First-principles data

formula, space group, system, functional, remark, result
rhombohedral intermetallic Sc₄HfAl₂, R3̄m, "(101̄1)-oriented surface, 8.2 Å slab", DFT (r2SCAN), -, work function Φ 2.87 eV
monoclinic CsIBr, Cm, -, AM05, -, formation energy referenced to the C2/m phases of CsBr₂ and CsI₂ -4.874 meV per atom
rhombohedral CaTlTeI, R3m, "isolated sheet, 1L", r²SCAN+rVV10, -, cleavage energy E_cl 0.33 J m⁻²
orthorhombic Ca₁₂Sn₂SiGeO₄, Pmm2, -, vdW-DF-cx, doubtful: it includes the strain energy of another functional's geometry, formation energy referenced to the Pmma phases of Ca₆SnGeO₂ and Ca₆SnSiO₂ -0.049 meV per atom
tetragonal intermetallic Rh₂NiGa₃, P4/mmm, "neutral point defect V_Rh, supercell of 24 atoms", optB88-vdW, -, DOS within ~0.4 eV of E_F 0.464 states/eV per atom
orthorhombic barium copper oxide (Ba₂Cu₃O₅), Immm, "(010)-oriented surface, 3.9 Å slab", HISS, -, DOS within ~0.2 eV of E_F 0.161 states/eV per atom
triclinic Mo₄SSe₃Te₄, P1, "neutral point defect V_Te (site 4 of 4), supercell of 24 atoms", hybrid DFT (HSE06), -, calculated width of the largest electronic gap close to E_F 0.765 eV; calculated gap between the highest occupied and lowest unoccupied levels 0.765 eV
Y2CuGa, P4/mmm, "(110) surface, 12.1 Å film", r²SCAN+SOC, -, surface formation energy 1.13 J m⁻²